## Ba3Au2Ge4, (001)-oriented slab, thickness: approx. 9 Å, indexing: ordered cell
DFT-HSE06 results
average DOS within approximately ±0.2 eV of the Fermi level: 0.533 states/eV per atom

## FeIr2Pt [I-4m2], (100) surface, 3.8 Å film
DFT-PBEsol results
average DOS within approximately ±0.2 eV of the Fermi level: 1.148 states/eV per atom
spin polarization P close to the Fermi level: -8.74 %
maximum spin magnetic moment on a single atom: 3.083 μ_B

## MoRu4Co [P-6m2, #187], (11-20) facet, 6.7 Å thick film
r2SCAN+rVV10 results
average DOS within approximately ±0.2 eV of the Fermi level: 1.039 states/eV per atom
spin polarization P close to the Fermi level: 6.47 %
maximum spin magnetic moment on a single atom: 2.148 μ_B

## Ti8Ir2Ga [C2/m, #12], (110) facet, 8.2 Å thick film
DFT (LDA) results
average DOS within approximately ±0.2 eV of the Fermi level: 1.170 states/eV per atom

## La2PtAl6Si4 [R-3m, #166], (10-11) facet, 10.8 Å thick film
r2SCAN+SOC results
average DOS within approximately ±0.2 eV of the Fermi level: 0.270 states/eV per atom

## BaAg5Zn2 [Immm], (010) surface, 11.4 Å film
WC results
average DOS within approximately ±0.2 eV of the Fermi level: 0.424 states/eV per atom

## BaSbAs [P3m1, #156], (11-20) facet, 14.4 Å thick film
rev-vdW-DF2 results
average DOS within approximately ±0.2 eV of the Fermi level: 0.418 states/eV per atom

## AgAuPdSn [F-43m], (110) surface, 9.2 Å film
DFT-HSE06 results
remark: doubtful
average DOS within approximately ±0.2 eV of the Fermi level: 0.244 states/eV per atom

## CaNiCN [P4/nmm, #129], (100) facet, 10.3 Å thick film
DFT-HSE06 results
average DOS within approximately ±0.2 eV of the Fermi level: 0.276 states/eV per atom

## Pd6Sb2P [P-62m], (10-10) surface, 18.0 Å film
SCAN+rVV10 results
average DOS within approximately ±0.2 eV of the Fermi level: 0.443 states/eV per atom

## TiAu2Al [P4/mmm, #123], (110) facet, 6.5 Å thick film
DFT-r2SCAN results
remark: doubtful
average DOS within approximately ±0.2 eV of the Fermi level: 0.625 states/eV per atom
spin polarization P close to the Fermi level: 33.34 %

## BaPdSn3 [I4mm, #107], (100) facet, 7.3 Å thick film
DFT-PBEsol results
average DOS within approximately ±0.2 eV of the Fermi level: 0.509 states/eV per atom